Crystal & Space group & System & Functional & Remark & Equilibrium activation energy of diffusion by Sc vacancies, from its most stable site (Sc-rich) [eV] & Equilibrium activation energy of diffusion by Sc vacancies, from its most stable site (Al-rich) [eV] \\
\hline
ScAl & #221 & Hf solute, chemical-potential range limited by precipitation of the pure elements or by vacancies forming spontaneously, without other compounds as competing phases & RPBE on r²SCAN geometries & the same calculation in r2SCAN missed its lab check; this route is in doubt & 3.04 & 1.60 \\